First-principles data

When the reaction Rh(CH3)F5* → RhF5* + CH3* on Rh(111) is calculated with harmonic transition-state theory on rev-vdW-DF2 (remark: this method missed its lab check on barriers; a much lower path may exist), the base-10 logarithm of the forward reaction rate constant in s⁻¹ at 200 °C is -1.7, the base-10 logarithm of the forward reaction rate constant in s⁻¹ at 300 °C is 0.6, the base-10 logarithm of the forward reaction rate constant in s⁻¹ at 400 °C is 2.3 and the log10 of the backward rate constant in site⁻¹ s⁻¹ at 300 °C and unit coverages is -4.1.